3C-SiC:Ga (F-43m, 0.926% of C sites, [Ga] = 4.5×10²⁰ cm⁻³), periodic charge-neutral doping, pristine r2SCAN lattice constants, SOC not included by TASK on r2SCAN geometries (remark: not checked against measurements) => calculated mean energy of the minority-spin Ga p level in the gap (above the valence band edge) 1.15 eV, calculated bottom of the minority-spin Ga p level in the gap (above the valence band edge) 1.11 eV, calculated top of the minority-spin Ga p level in the gap (above the valence band edge) 1.20 eV, filling of the minority-spin Ga p level in the gap 67 %, share on Ga of the minority-spin Ga p level in the gap 30 %
4H-SiC (P63mc) doped with 7.6×10²⁰ cm⁻³ Ga (1.56% of the C sublattice), periodically repeated neutral dopants, h site coordinated by 4 Si, r2SCAN lattice constants of the pristine host, site symmetry 3m, no SOC by r2SCAN (remark: not checked against measurements; another form is close in energy, and other methods may prefer it) => calculated mean energy of the minority-spin Ga p level in the gap (above the valence band edge) 1.09 eV, calculated bottom of the minority-spin Ga p level in the gap (above the valence band edge) 0.79 eV, calculated top of the minority-spin Ga p level in the gap (above the valence band edge) 1.43 eV, filling of the minority-spin Ga p level in the gap 67 %, share on Ga of the minority-spin Ga p level in the gap 30 %
zinc-blende SiC (3C, F-43m) with 3.12% Ga substitution on the C sublattice (1.5×10²¹ dopants/cm³), periodic charge-neutral doping, pristine r2SCAN lattice constants, SOC not included by TASK on r2SCAN geometries (remark: not checked against measurements; the valence band edge is ill-defined) => calculated mean energy of the minority-spin Ga p level in the gap (above the valence band edge) 1.10 eV, calculated bottom of the minority-spin Ga p level in the gap (above the valence band edge) 0.76 eV, calculated top of the minority-spin Ga p level in the gap (above the valence band edge) 1.37 eV, filling of the minority-spin Ga p level in the gap 67 %, share on Ga of the minority-spin Ga p level in the gap 31 %